Computed values

Pbcn HfO2 (100) slab in vacuum (6 cation layers), indices referred to a 4.9 × 5.7 × 5.2 Å cell, in-plane lattice parameters optimized, as-cut areas used, clean surfaces; r2SCAN+rVV10 (remark: not checked against measurements); lower principal in-plane strain from the bulk's lattice (positive if tensile) 1.22 %; higher principal in-plane strain from the bulk's lattice (positive if tensile) 2.83 %; energy gained by relaxing the in-plane lattice 19.5 meV per cation
H-terminated Si(100)-(2×1), one H per dimer atom, with 1.7 HCl per nm² adsorbed, A = 1.18 nm² per surface cell; rev-vdW-DF2//r2SCAN+rVV10 (remark: a rebuilt layer, which a real surface needn't reach; r2SCAN+rVV10 missed its lab check on level shifts); vacuum-level shift ΔE_vac from the unmodified surface, with the slab-interior potential as reference 0.36 eV
beta-silicon nitride (No. 176), vacancy on the N sublattice (VN), charge -3, on the N site with 3 Si at 1.73 to 1.74 Å, atom: Si with 3 N at 1.82 to 1.97 Å and 2 Si at 2.44 Å, 1.3 Å from the defect; HSE06 ΔSCF on r2SCAN geometries (remark: such values missed their lab check; the frozen core may make Si's shifts 10 to 20% too large); Si 2p core-electron binding energy shift (ΔCEBE) relative to the pristine lattice -3.79 eV
an isolated pair of neutral Ti and Se atoms, lowest electronic state found, classical scattering by the repulsive part of the potential, by centre-of-mass energy; scalar-relativistic r2SCAN (remark: not checked against measurements); momentum transfer cross-section σmt at a collision energy of 100 eV 3.89 Å²; momentum transfer cross-section σmt at a collision energy of 300 eV 2.36 Å²; momentum transfer cross-section σmt at a collision energy of 1000 eV 1.18 Å²; momentum transfer cross-section σmt at a collision energy of 3000 eV 0.585 Å²
isolated neutral Mg–Br diatomic system, lowest-lying state found, taken as positive with the positive pole at Br; scalar-relativistic r2SCAN; net electric dipole at a pair distance of 0.2 Å -0.38 D; net electric dipole at a pair distance of 0.25 Å -0.21 D; net electric dipole at a pair distance of 0.3 Å 1.91 D; net electric dipole at a pair distance of 0.35 Å 2.11 D; net electric dipole at a pair distance of 0.4 Å 2.53 D; net electric dipole at a pair distance of 0.45 Å 2.88 D
relaxed-Si0.75Ge0.25(001)/SiO2 heterostructure, Si atom (bonded to 1 O at 1.67 Å and 3 Si at 2.32 to 2.44 Å; 1.8 Å into the Si0.75Ge0.25 from the interface) in a stack; HSE06 ΔSCF (remark: atoms' shifts narrowly missed their lab check; one small model of the interface; the alloy is an ordered stand-in; the frozen core made Si's shifts 12% too large in test molecules); ΔEB(Si 2p) referenced to the average line position inside the Si0.75Ge0.25 0.90 eV
diffusion of subsurface H toward the Pt(111) surface, 2.1 H atoms/nm², from the most stable subsurface site within 2.15 Å of the surface to the most stable surface site; r2SCAN+rVV10 on rescaled rev-vdW-DF2 geometries; zero-point-exclusive overall barrier height 0.12 eV
an isolated pair of neutral B and Pb atoms, lowest electronic state found, relative to the separate atoms; scalar-relativistic r2SCAN (remark: not checked against measurements); interatomic potential at 0.5 Å 692.9 eV; interatomic potential at 0.6 Å 398.5 eV; interatomic potential at 0.7 Å 234.8 eV